MACE-MPA-0 (machine-learned potential) gives Y$_{4}$CuAuZn$_{2}$ [No. 25] a lowest q = 0 optical phonon frequency ν$_{opt}$ (minus sign if imaginary) of 30.99 cm-1.
r2SCAN meta-GGA predicts that Li$_{2}$MgCdN$_{2}$ [No. 160] has a ΔE$_{f}$ of -0.45 eV per atom.